Calculated properties

Compound & System & Method & Remark & ¹⁷O quadrupolar coupling constant C_Q [MHz] \\
\hline
amorphous form of InGaZnO$_{4}$ & O atom (bonded to 1 Ga and 3 Zn; 2.78 Å from the defect) at an O vacancy holding one H (charge -1; as H on metal; the missing O was bonded to 3 In and 1 Ga; nearest metals Ga at 1.5 Å, Zn at 1.9 Å, Ga at 2.2 Å, Zn at 3.2 Å and Ga at 3.3 Å) & HSE06 on r²SCAN geometries & such values missed their lab check; a learned potential made the glass; metals trap two of the electrons, and in HSE06 such forms are almost never as stable as charge +1 & -3.37 \\